Within HSE06 (relaxed in HSE06), F on O's site in amorphous InGaZnO4 (cooled at 3 K/ps) (at an O site originally bonded to Ga at 1.85 Å, Zn at 2.03 Å, Zn at 2.07 Å, Zn at 2.09 Å) (remark: a learned potential made the glass; not checked against measurements; one site in one model) is found to have an Ec − ε(+/-) of -0.80 eV.

H_i in a-In-Ga-Zn-O (In:Ga:Zn = 3:1:1) (sample mean) was studied in DD-PBE0 (remark: a learned potential made the glass; not checked against measurements), where its level depth EC − ε(+1/-1) with each charge at its own most stable site (charge -1 limited to the hydride form) equals -0.81 eV.

Within HSE06 (relaxed in HSE06), a single F-for-O substitution in an amorphous oxide with cation composition In:Ga:Zn = 3:2:1 (O site coordinated by one Ga (1.91 Å), two In (2.17, 2.21 Å) and one Zn (2.24 Å) in the pristine host) (remark: a learned potential made the glass; not checked against measurements; one site in one model) is found to have an Ec − ε(+/-) of -0.94 eV.

a single Cl-for-O substitution in an amorphous oxide with cation composition In:Ga:Zn = 1:3:2 (O site originally coordinated by Ga (1.82 Å) and three Zn (1.99, 2.00 and 2.02 Å)) was studied in HISS (remark: a learned potential made the glass; not checked against measurements; one site in one model; includes a lasting rearrangement of the glass), where its Ec − ε(+/-) equals 0.05 eV.

Within HSE06 (relaxed in HSE06), interstitial H in amorphous In2O3 (180-atom sample no. 2) (remark: a learned potential made the glass; not checked against measurements; the RPA puts such levels lower in energy) is found to have a level depth EC − ε(+1/-1) with each charge at its own most stable site (charge -1 limited to the hydride form) of -1.43 eV and a thermodynamic (+1/-1) level measured downwards from the conduction band minimum, with the site optimized separately for each charge state of -1.17 eV.

Within HSE06 (relaxed in HSE06), interstitial O in amorphous In-Zn oxide (In:Zn = 1:3) (at a site where it rests at charge 0 as a peroxide ion, with O bonded to Zn at 2.12 Å, In at 2.16 Å, and O bonded to Zn at 1.99 Å, Zn at 2.04 Å, Zn at 2.13 Å) (remark: a learned potential made the glass; not checked against measurements, and a related check on crystals missed; the RPA puts such levels lower in energy; one site in one model) is found to have an Ec − ε(0/2-) of 0.67 eV.

Within HSE06, potassium adatom on free-standing monolayer hexagonal BN (remark: the electrons may not be bound; the conduction band edge is a weakly bound state; such values missed their lab check) is found to have an Ec − ε(+/0) of 2.44 eV.

a hole-induced peroxide defect (self-trapped holes, net charge +2) in amorphous In-Ga-Zn oxide of atomic ratio In:Ga:Zn = 10:1:1 (arithmetic mean over sites at the VB maximum) was studied in HSE06 (remark: a learned potential made the glass; not checked against measurements, and a related check on crystals missed), where its Ec − ε(2+/0) equals 1.14 eV and its ε(2+/0) − Ev equals 0.92 eV.

Within r²SCAN, one N atom replacing one O atom in amorphous In-Ga oxide (In:Ga atomic ratio 2:1) (O site, d(Ga–O) = 1.85, 1.87 Å and d(In–O) = 2.30 Å in the defect-free cell) (remark: a learned potential made the glass; not checked against measurements, and a related check on crystals missed; the RPA puts such levels lower in energy; one site in one model; may include the glass's own relaxation) is found to have an Ec − ε(+/-) of 0.29 eV.

a single F-for-O substitution in an amorphous oxide with cation composition In:Ga:Zn = 3:1:2 (at an O site originally bonded to Zn at 1.94 Å, Ga at 1.95 Å, Zn at 2.06 Å, In at 2.24 Å) was studied in HISS (remark: a learned potential made the glass; not checked against measurements; one site in one model; may include the glass's own relaxation; includes a lasting rearrangement of the glass), where its Ec − ε(+/-) equals -1.19 eV.

a single N-for-O substitution in an amorphous oxide with cation composition In:Ga:Zn = 4:1:1 (O site, defect-free cell: d(O–Ga) = 1.98 Å, d(O–Zn) = 2.05 Å, d(O–In) = 2.11, 2.21 Å) was studied in DD-PBE0 (remark: a learned potential made the glass; not checked against measurements, and a related check on crystals missed; a single hole may be bound too weakly; one site in one model; may include the glass's own relaxation; includes a lasting rearrangement of the glass), where its Ec − ε(+/0) equals 0.40 eV and its ε(+/0) − Ev equals 2.65 eV.

Within HSE06, interstitial O in amorphous In-Ga-Zn oxide (In:Ga:Zn = 1:2:1) (at a site where it rests at charge 0 as a peroxide ion, with O bonded to In at 2.14 Å, In at 2.20 Å, and O bonded to Zn at 2.01 Å, Zn at 2.21 Å, In at 2.25 Å) (remark: a learned potential made the glass; not checked against measurements, and a related check on crystals missed; the RPA puts such levels lower in energy; one site in one model) is found to have an Ec − ε(0/2-) of 0.82 eV.

an interstitial O2 molecule in a-GaZnO with Ga:Zn = 2:1 (void-adjacent site where it sits as triplet O2 in charge state 0, neither O bonded to a metal) was studied in DD-PBE0 (remark: a learned potential made the glass; not checked against measurements, and a related check on crystals missed; one site in one model), where its Ec − ε(0/2-) equals 1.17 eV, its Ec − ε(0/-) equals 1.39 eV and its Ec − ε(-/2-) equals 0.96 eV.

Cl on O's site in amorphous In-Ga oxide (In:Ga = 1:1) (at an O site originally bonded to Ga at 1.88 Å, Ga at 1.90 Å, In at 2.18 Å) was studied in DD-PBE0 (remark: a learned potential made the glass; not checked against measurements; one site in one model; may include the glass's own relaxation), where its Ec − ε(+/-) equals -0.41 eV.

O interstitial in amorphous In-Zn-O (In:Zn = 1:5) (at a site where it rests at charge 0 as a peroxide ion, with O bonded to In at 2.19 Å, Zn at 2.32 Å, and O bonded to Zn at 1.99 Å, Zn at 2.02 Å, In at 2.34 Å) was studied in HSE06 (remark: a learned potential made the glass; not checked against measurements, and a related check on crystals missed; a single hole may be bound too weakly; one site in one model; includes a lasting rearrangement of the glass), where its Ec − ε(0/-) equals 1.01 eV and its ε(0/-) − Ev equals 1.03 eV.

H_i in a-In-Ga-Zn-O (In:Ga:Zn = 2:1:2) (sample mean) was studied in HSE06 (remark: a learned potential made the glass; not checked against measurements; the RPA puts such levels lower in energy; some of its traps are shallow in r2SCAN, and may ionise in a larger cell), where its thermodynamic (+1/-1) level measured downwards from the conduction band minimum, with the site optimized separately for each charge state equals -0.76 eV.